compound; symmetry; functional; remark; formation energy from the elements [eV/atom]
Ni12ZnGe3; Im-3m; r2SCAN meta-GGA; doubtful: it includes the strain energy of another functional's geometry; -0.22
MgLa2Al; Fm-3m; HSE06 hybrid DFT; doubtful: it includes the strain energy of another functional's geometry; -0.33
V2OH2F2; No. 15; DFT-LDA; doubtful: it includes the strain energy of another functional's geometry; -1.60
Sn3Co4Mn4Ti4Ge; No. 215; r2SCAN meta-GGA; -; -0.19
Ga2Zn4Ca5Sr; No. 156; DFT (PBEsol); -; -0.28
iron indium selenide; No. 121; DFT (PBEsol); -; -0.34
Ba2SrFe2SnO9; P-3m1; DFT (PBEsol); -; -2.09
Co3Sr2O5; No. 71; DFT (PBEsol); -; -1.59
AlGa2NP2; No. 119; r2SCAN meta-GGA; -; -0.43
RhCo7Cr; No. 44; r2SCAN meta-GGA; doubtful: the cells may be in different spin or electronic states, so their differences needn't come from the stated change; 0.06
RuLaBa2S6; No. 225; r2SCAN meta-GGA; not the ground state; -1.57
CdCu2GeSSe3; No. 8; PBEsol+D3(BJ); doubtful: it includes the strain energy of another functional's geometry; -0.28